Pb3SnTe4 (space group P4/mmm, no. 123), gap: own, wavelength: 589, thickness: 500 | r²SCAN with independent particles and r²SCANh's gap, where absorption reaches 1 per μm | photon energy at which absorption reaches 1 per μm 1.11 eV
chalcopyrite copper gallium sulfide (space group I-42d, no. 122) | r²SCAN+rVV10 with independent particles and HSE06's gap, where absorption reaches 1 per μm | photon energy at which absorption reaches 1 per μm 2.32 eV
cubic strontium titanate (space group Pm-3m, no. 221), gap: HSE06, wavelength: 589, thickness: 500 | r²SCAN with independent particles and HSE06's gap, where absorption reaches 1 per μm (remark: by direct transitions alone, 0.39 eV above the indirect gap) | photon energy at which absorption reaches 1 per μm 3.72 eV
AgIn5Se8 (space group P-42m, no. 111) | r²SCAN with independent particles and HSE06's gap, where absorption reaches 1 per μm (remark: by direct transitions alone, 0.13 eV above the indirect gap) | photon energy at which absorption reaches 1 per μm 1.31 eV
CuAlGeSe4 (space group I-4, no. 82) | r²SCAN+rVV10 with independent particles and HSE06's gap, where absorption reaches 1 per μm (remark: by direct transitions alone, 0.14 eV above the indirect gap) | photon energy at which absorption reaches 1 per μm 2.16 eV
CuMnVO4 (space group Cmcm, no. 63) | r²SCAN+U with independent particles and r²SCAN+U's gap, where absorption reaches 1 per μm (remark: by direct transitions alone, 0.14 eV above the indirect gap) | photon energy at which absorption reaches 1 per μm 1.98 eV
KSr2TaO5 (space group I4/mcm, no. 140) | an independent-particle absorption spectrum (r²SCAN, shifted to HSE06's gap) | photon energy at which absorption reaches 1 per μm 3.76 eV | long-wave birefringence by independent particles 0.040 | spread of the onset of absorption between polarisations 0.03 eV | long-wave refractive index by independent particles 1.83 | electronic permittivity by independent particles 3.37 | absorption coefficient at 589 nm 0.00 per μm
Cs2LiNbS4 (space group Fddd) | r²SCAN+rVV10 with independent particles and HSE06's gap, where absorption reaches 1 per μm | photon energy at which absorption reaches 1 per μm 3.59 eV
CuZn2AlS4 (space group I-4, no. 82) | r²SCAN+rVV10 with independent particles and HSE06's gap, where absorption reaches 1 per μm | photon energy at which absorption reaches 1 per μm 3.18 eV
Rb2Ta3Br9 (space group C2/m, no. 12) | r²SCAN with independent particles and HSE06's gap, where absorption reaches 1 per μm (remark: by direct transitions alone, 0.11 eV above the indirect gap) | photon energy at which absorption reaches 1 per μm 1.94 eV
Zn3BeS4 (space group I-42m, no. 121) | r²SCAN with independent particles and HSE06's gap, where absorption reaches 1 per μm | photon energy at which absorption reaches 1 per μm 3.96 eV
Cs2Ti5O11 (space group C2/m), gap: own, wavelength: 589, thickness: 500 | r²SCAN with independent particles and r²SCANh's gap, where absorption reaches 1 per μm (remark: by direct transitions alone, 0.04 eV above the indirect gap) | photon energy at which absorption reaches 1 per μm 4.43 eV
Mg3SeS2 (space group Immm, no. 71) | an independent-particle absorption spectrum (r²SCAN+rVV10, shifted to G0W0's gap) (remark: 1.19 eV above the gap) | photon energy at which absorption reaches 1 per μm 5.43 eV
Bi2TeSe2 (space group Pnma, no. 62), gap: HSE06, wavelength: 589, thickness: 500 | r²SCAN with independent particles and HSE06's gap, where absorption reaches 1 per μm (remark: by direct transitions alone, 0.17 eV above the indirect gap) | photon energy at which absorption reaches 1 per μm 1.43 eV
Hg3GeO4 (space group P1, no. 1), gap: HSE06, wavelength: 589, thickness: 500 | r²SCAN with independent particles and HSE06's gap, where absorption reaches 1 per μm (remark: by direct transitions alone, 0.53 eV above the indirect gap) | photon energy at which absorption reaches 1 per μm 3.70 eV
delafossite cuprous ferrite | r²SCAN+U with independent particles and r²SCAN+U's gap, where absorption reaches 1 per μm (remark: by direct transitions alone, 0.23 eV above the indirect gap) | photon energy at which absorption reaches 1 per μm 1.54 eV